DFT results

* HOSeY (100) in #11, 10.3 Å slab: DFT-r2SCAN ionization potential 5.5 eV
* Cd2ZnSSe2 in P3m1, (11-20) surface, 6.2 Å film: DFT-r2SCAN ionization potential 6.0 eV
* Mo2SSe2Te in #8, 2D form, layer number N = 1: rVV10 (remark: doubtful) ionization potential 5.5 eV
* AlBiO3 (001) in #54, 9.8 Å slab: WC ionization potential 5.2 eV